First-principles data

crystal & space group & case & method & remark & result \\
\hline
monoclinic Cs2AgCuO2 & C2/m, no. 12 & - & DFT-PBE & - & smallest interatomic separation 1.827 Å \\
triclinic Ge2Sb4SeTe7 & P1, no. 1 & neutral Te vacancy (site 5 of 7), supercell of 28 atoms & rVV10 & doubtful & computed occupied-unoccupied gap 0.148 eV \\
TiRuIrAl & P4mm & neutral Ru-on-Ir antisite, 32-atom cell, from the pure elements & PET-OMat-S+D3(BJ) (machine-learned potential) & - & defect formation energy 0.26 eV \\
Ga2AlP3 & P3m1 & (11-20) surface, 7.7 Å film & HSE06@PBE & - & ionization potential (IP) 5.95 eV \\